Computed values

cyclo[C(CH2CH3)CH(O)CHCHCHCH] adsorbed on Ru(10-11) by rev-vdW-DF2 (remark: this method missed its lab check) → E<sub>form</sub> (ref. CH<sub>4</sub>(g), H<sub>2</sub>O(g), H<sub>2</sub>(g)) 5.24 eV
reaction SiF* → F* + Si* on Ru/Si-terminated CsCl-type RuSi(110) by optB88-vdW//rev-vdW-DF2 (remark: not checked against measurements) → reaction energy with each species adsorbed separately 0.78 eV
cobalt disilicide (Fm-3m), freestanding [100]-oriented nanowire, 0.85 nm in diameter,, 24 atoms per unit cell, composition Co<sub>8</sub>Si<sub>16</sub> by PBEsol on rescaled r²SCAN geometries (remark: functionals differ widely on its moments) → density of states at the Fermi level 0.430 states/(eV atom)
amorphous InGaZnO4, O atom (bonded to 2 In and 2 Ga at 1.82 to 2.61 Å), defect-free, quenched sample 7 by LAK on r²SCAN geometries (remark: such values missed their lab check; a learned potential made the glass) → ¹⁷O C_Q 3.11 MHz
CH<sub>2</sub>NH* → CHNH* + H* on the Al-terminated RuAl(100) surface by harmonic transition-state theory on optB88-vdW//rev-vdW-DF2 (remark: the same calculation in rev-vdW-DF2 missed its lab check on barriers) → lg(k<sub>fwd</sub>/s⁻¹) at 200 °C 7.9, lg(k<sub>fwd</sub>/s⁻¹) at 300 °C 8.8, lg(k<sub>fwd</sub>/s⁻¹) at 400 °C 9.5, log10 of the reverse reaction rate per site in s⁻¹ at unit coverages and 300 °C 9.4, log10 of the reaction probability per gas-surface collision at 300 °C 0.0
single nitrogen atom on a pristine suspended graphene membrane by transition-state theory on HSE06-D3(BJ) on r²SCAN+rVV10 geometries (remark: not checked against measurements; bonds of the sheet break open; the atom probably desorbs more easily than it passes; rough, by a factor of ten or more; no tunnelling) → base-10 logarithm of the through-sheet barrier-crossing rate in s⁻¹ (from the landing position, 25 °C) -64.4, base-10 logarithm of the through-sheet barrier-crossing rate in s⁻¹ (from the landing position, 400 °C) -21.1
hydroxylated m-ZrO<sub>2</sub>(-111) with 4.5 bridging OH/nm², reaction O-H* + HfCl4 → O-HfCl3* + HCl at a full inhibitor layer of (dimethylamino)trimethylsilane (bound by SiMe3(NMe2) + H* → SiC3H9* + C2H7N; 3.0 per nm²), 1.33 nm² of surface per supercell by rev-vdW-DF2//r²SCAN+rVV10 (remark: not checked against measurements; the separated products may be too high) → net reaction energy with reactants and products at infinite separation 2.07 eV
sinoite (disilicon dinitride oxide), Fe dopant on a Si site (Fe<sub>Si</sub>), charge -1, spin 5/2, about C1 symmetry, nucleus: O with 1 Si at 1.58 Å and 1 Fe at 1.82 Å, 1.82 Å from the atom with the most spin by DD-PBE0 on HSE06 geometries → isotropic part of the ¹⁷O hyperfine tensor -15.4 MHz, ¹⁷O anisotropic hfi parameter (A∥ − a)/2 -1.68 MHz, ¹⁷O NQCC -2.97 MHz, net spin within the atom's Voronoi cell 0.163 electrons
Cu (Fm-3m), in tension along [100], other stresses relaxed by r²SCAN (remark: past the first instability in r2SCAN) → σ<sub>true</sub> (tension, ε = 10%) 10.6 GPa, σ<sub>true</sub> (tension, ε = 12.5%) 13.4 GPa, σ<sub>true</sub> (tension, ε = 15%) 16.2 GPa, σ<sub>true</sub> (tension, ε = 17.5%) 18.8 GPa, σ<sub>true</sub> (tension, ε = 20%) 21.0 GPa, σ<sub>true</sub> (tension, ε = 22.5%) 23.1 GPa
SiO<sub>2</sub> (amorphous), one Cl2 molecule by r²SCAN+rVV10 (remark: not checked against measurements; a learned potential made the glass) → binding energy at the deepest site in the host (free gas as zero, negative if bound, median across 5 cells) -0.58 eV, zero-point-corrected solution energy at the lowest-energy site (gas-phase reference, negative when bound, median over 5 cells) -0.57 eV
gas-phase dissociative ionization e⁻ + BMe2Cl → BMeCl⁺ + CH3 + 2 e⁻ by CCSD(T)//ωB97X-D3(BJ) (remark: not checked against measurements) → thermochemical reaction threshold ΔE(0 K) 11.14 eV
gas-phase reaction Co(OAc)2 → Co(OAc) + OAc by a collision-limit estimate on ωB97M(2)//PBE0-D3(BJ) (remark: not checked against measurements) → upper-bound log10 k(p→∞) at 200 °C, with k in s⁻¹ -32.2, upper-bound log10 k(p→∞) at 300 °C, with k in s⁻¹ -23.1, upper-bound log10 k(p→∞) at 400 °C, with k in s⁻¹ -16.8
gaseous SiH3Br, 10 Pa diluted in 100 Pa N<sub>2</sub> by unimolecular rate theory on r²SCAN-D4//PBE0-D3(BJ) (remark: the same calculation in ωB97M-V missed its lab check on main-group rates) → common logarithm of the total one-step unimolecular decomposition rate constant, in s⁻¹, at 100 °C -20.8, common logarithm of the total one-step unimolecular decomposition rate constant, in s⁻¹, at 200 °C -13.8, common logarithm of the total one-step unimolecular decomposition rate constant, in s⁻¹, at 300 °C -9.3, common logarithm of the total one-step unimolecular decomposition rate constant, in s⁻¹, at 400 °C -6.2, onset temperature of one-step unimolecular decomposition, criterion k<sub>tot</sub> = 0.01 s⁻¹ 615 °C
Os (P63/mmc), free-standing 1.23 nm diameter [2-1-10] nanowire, 23 atoms per repeat by RPBE on rescaled r²SCAN geometries (remark: this method missed its lab check on elements' work functions) → electron work function 4.87 eV
a free-standing (011) film of 8 cation layers cut from monoclinic (P21/c) HfO2, in-plane lattice relaxed, with areas as cut, bare by r²SCAN+rVV10 (remark: this method missed its lab check) → Δd_1,2/d<sub>bulk</sub> (cation layers counted from the surface, average of both surfaces) -18.1 %, Δd_2,3/d<sub>bulk</sub> (cation layers counted from the surface, average of both surfaces) 6.3 %, Δd_3,4/d<sub>bulk</sub> (cation layers counted from the surface, average of both surfaces) -3.3 %, Δd_4,5/d<sub>bulk</sub> (cation layers counted from the surface, average of both surfaces) 1.8 %
bare Si(100), with buckled dimers (p(2×2)), S atom (bonded to H and C, and to Si of the surface) of intact adsorbed EtSH, coverage 0.85 per nm² by r²SCAN ΔSCF on r²SCAN+rVV10 geometries (remark: its lab check passed, but had no case like this; at best metastable, as a reacted form is lower) → S 2p3/2 XPS peak position on a binding-energy scale zeroed at the adsorbate-free surface's vacuum level and calibrated with one measured line 169.25 eV
initially unpassivated tungsten (110) surface with fluorine adsorbed to an areal density of 21.2 atoms/nm², periodic surface cell, 0.85 nm² in area by r²SCAN+rVV10 (remark: a rebuilt layer, which a real surface needn't reach; from a provisional projection) → initial-state average ICOHP of the back bonds to W left unbroken, for surface W that gains 3 added F neighbors -2.60 eV, average back-bond ICOHP to W after surface modification (unbroken bonds, surface W with 3 added F) -2.34 eV
V + Cu system (two neutral atoms in free space), lowest electronic state found, relative to the separated-atom limit by scalar-relativistic r²SCAN (remark: not checked against measurements; r2SCAN's free V atom has a configuration that isn't the lowest in CCSD(T)) → V(r = 0.8 Å) 192.6 eV, V(r = 0.9 Å) 117.5 eV, V(r = 1 Å) 71.95 eV, V(r = 1.1 Å) 43.84 eV, V(r = 1.2 Å) 26.61 eV, V(r = 1.3 Å) 16.11 eV
amorphous In-Ga mixed oxide with a molar In-to-Ga ratio of 1:1, In atom (bonded to 4 O; to 5 O without the defect; 2.15 Å from the defect) at an O vacancy holding one H (charge +1; as H on metal; the missing O was bonded to 2 In and 2 Ga; nearest metals In at 2.2 Å, Ga at 2.4 Å, Ga at 2.4 Å, In at 2.8 Å and Ga at 3.4 Å) by r²SCAN (remark: not checked against measurements; a learned potential made the glass; without the cell's charged background, about 0.2 eV higher per unit of positive charge; with the core hole its sign may differ) → initial-state ΔBE(In 1s) vs. the In mean in the defect-free film 0.54 eV, In 1s BE shift (initial state only, same atom, defective minus pristine) -0.10 eV
amorphous SiO2 on rutile SnO2(101), O atom (bonded to 2 Si at 1.63 to 1.65 Å with an angle of 146°; 0.3 Å into the amorphous SiO2 from the interface) in a stack by PBEsol ΔSCF on HSE06 geometries (remark: atoms' shifts narrowly missed their lab check; one small model of the interface; includes this model's interface dipole) → core-level O 1s binding-energy shift (relative to the mean line inside the rutile SnO2) 1.31 eV, initial-state part of the O 1s shift (relative to the mean line inside the rutile SnO2) 0.07 eV, final-state (screening) part of the O 1s shift (relative to the mean line inside the rutile SnO2) 1.24 eV
the gas-phase oxidative addition Ru(CO)3 + SiH2Cl2 → Ru(SiH2Cl)Cl(CO)3 by CCSD(T)//ωB97X-D3(BJ) (remark: the same calculation in ωB97M-V missed its lab check on transition metals' reaction enthalpies) → reaction enthalpy ΔH<sub>r</sub> (298 K) -175.5 kJ/mol
substitutional Ag at a site 4.7 Å below the Al(111) surface by BEEF-vdW on rescaled rev-vdW-DF2 geometries (remark: the same calculation in rev-vdW-DF2 missed its lab check on pure metals) → Ag_Al defect formation energy with chemical potentials from solid Ag and solid Al 0.28 eV
amorphous In-Ga mixed oxide with a molar In-to-Ga ratio of 1:5, O atom (bonded to 2 In and 2 Ga; 2.94 Å from the defect) at an O vacancy holding one H (charge -1; as H on metal; the missing O was bonded to 3 Ga; nearest metals Ga at 1.9 Å, Ga at 2.0 Å, Ga at 2.6 Å, Ga at 3.2 Å and Ga at 3.4 Å) by r²SCAN (remark: not checked against measurements; a learned potential made the glass; metals trap two of the electrons, and in HSE06 such forms are almost never as stable as charge +1; without the cell's charged background, about 0.2 eV higher per unit of positive charge; with the core hole its sign may differ) → initial-state ΔBE(O 1s) vs. the O mean in the defect-free film 0.10 eV, O 1s BE shift (initial state only, same atom, defective minus pristine) 0.01 eV
amorphous oxide with a metal composition of In:Ga:Zn = 5:1:6, O atom (bonded to 2 In, 1 Ga and 1 Zn; 3.99 Å from the defect) at interstitial H (charge -1; as H on metal; nearest metals In at 2.1 Å, In at 2.2 Å, In at 2.2 Å, In at 2.9 Å and Zn at 2.9 Å) by HSE06 on r²SCAN geometries (remark: such values missed their lab check; a learned potential made the glass; usually not the lowest form at this charge) → ¹⁷O C_Q -2.60 MHz